Computed values

hybrid DFT (HSE06) run on ferroelectric LiNbO3 in R3c, Er on Nb's site (remark: this charge state isn't settled) finished: shortest Er–O bond length, q = +4 = 2.06 angstrom, displacement of Er from the lattice site in charge state +4 = 0.36 angstrom, shortest Er–O bond length, q = +3 = 2.09 angstrom, displacement of Er from the lattice site in charge state +3 = 0.33 angstrom, shortest Er–O bond length, q = +2 = 2.09 angstrom, displacement of Er from the lattice site in charge state +2 = 0.26 angstrom
DD-RSH-CAM run on cubic Sc2O3 in Ia-3, #206, Er atom occupying a Sc lattice site (ErSc), on the 24d site with 6 O neighbours at a mean 2.12 Å (remark: this charge state isn't settled) finished: shortest Er–O bond length, q = +2 = 2.16 angstrom, displacement of Er from the lattice site in charge state +2 = 0.17 angstrom, shortest Er–O bond length, q = +1 = 2.17 angstrom, displacement of Er from the lattice site in charge state +1 = 0.02 angstrom, shortest Er–O bond length, q = 0 = 2.18 angstrom, displacement of Er from the lattice site in charge state 0 = 0.03 angstrom
hybrid DFT (HSE06) run on orthorhombic PbZrO3, Er on Pb's site, on the 4h site with 8 O neighbours at a mean 2.73 Å finished: shortest Er–O bond length, q = +1 = 2.31 angstrom, displacement of Er from the lattice site in charge state +1 = 0.14 angstrom, shortest Er–O bond length, q = -1 = 2.24 angstrom, displacement of Er from the lattice site in charge state -1 = 0.20 angstrom